Calculated properties

When the reaction O-H* + Y(MeCp)3 → O-Y(MeCp)2* + MeCpH (Y(MeCp)3 = tris(methylcyclopentadienyl)yttrium) at a full inhibitor layer of (dimethylamino)trimethylsilane (bound by SiMe3(NMe2) + H* → SiC3H9* + C2H7N; 2.8 per nm²) on amorphous SiO2 with 4.1×10¹⁴ OH/cm² (1.45 nm² supercell, gas pressure 10 Pa) is calculated with transition-state theory on optB88-vdW//r2SCAN+rVV10 (remark: not checked against measurements; a spectator ligand has slipped on or left its metal; one patch of a glass that a learned potential made; the slab has a lower form; with estimated vibrations), the activation energy for reaction out of the adsorbed state from the Arrhenius equation at 250 °C is 3.10 eV, the log10 k_fwd (k_fwd in s⁻¹, adsorbed reactant) at 250 °C is -18.3 and the log10 of the fraction of impinging molecules that react at 250 °C is -27.6.
When the reaction [C7H5O2]* + Ru(tmm)(CO)3 → [C7H5O2]Ru(tmm)(CO)2* + CO (Ru(tmm)(CO)3 = tricarbonyl(trimethylenemethane)ruthenium) at a full inhibitor layer of benzoic acid (bound by PhCOOH → C7H5O2* + ½ H2; 1.9 per nm²) on Ru(0001) (clean surface) (1.57 nm² supercell, gas pressure 10 Pa) is calculated with transition-state theory on optB88-vdW//r2SCAN+rVV10 (remark: not checked against measurements; an unconfirmed saddle; with estimated vibrations), the log10 k_fwd (k_fwd in s⁻¹, adsorbed reactant) at 250 °C is -3.6.
When H2 adsorbed on a full inhibitor layer of (dimethylamino)dimethyl(octyl)silane (bound by SiMe2(nOct)(NMe2) → SiC12H28N* + ½ H2; 1.1 per nm²) on bare TiN(100) (1.78 nm² cell, gas at 10 Pa) is calculated with transition-state theory on optB88-vdW//r2SCAN+rVV10 (remark: r2SCAN+rVV10 missed its lab check on layers' densities and losses; the reference surface relaxed to a lower form), the base-10 logarithm of the equilibrium fractional coverage of the intact adsorbate at 250 °C, without reactions is -10.4.
We ran transition-state theory on r2SCAN+rVV10 on tris(tert-butoxy)(hydroxy)silane adsorbed on a full inhibitor layer of butanethiol (bound by BuSH → C4H9S* + ½ H2; 6.1 per nm²), less one molecule per cell, on Cu(111) (clean surface) (1.48 nm² supercell, gas pressure 10 Pa) (remark: not checked against measurements; with estimated vibrations) and found that its base-10 logarithm of the equilibrium fractional coverage of the intact adsorbate at 250 °C, without reactions is -10.6.
When HfCl4 adsorbed on a full inhibitor layer of aniline (bound by aniline → C6H6N* + H*; 1.7 per nm²), less one molecule per cell, on bare amorphous HfO2 (1.19 nm² cell) is calculated with rev-vdW-DF2//r2SCAN+rVV10 (remark: not checked against measurements; one patch of a glass that a learned potential made; the reference layer relaxed to a lower form), the molecular E_ads, negative for exothermic adsorption is -2.56 eV.
When dimethylbis(methylcyclopentadienyl)hafnium adsorbed on a full inhibitor layer of acetylacetone (enol) (bound by Hacac → C5H7O2* + ½ H2; 2.7 per nm²) on bare W(110) (1.48 nm² cell, gas at 10 Pa) is calculated with transition-state theory on r2SCAN+rVV10 (remark: not checked against measurements; with estimated vibrations), the base-10 logarithm of the equilibrium fractional coverage of the intact adsorbate at 250 °C, without reactions is -8.7.